First-principles data

| crystal | space group | functional | magnetization M [μB per atom] |
|---|---|---|---|
| GeSe2 | R-3m | r2SCAN+rVV10 | 0.00 |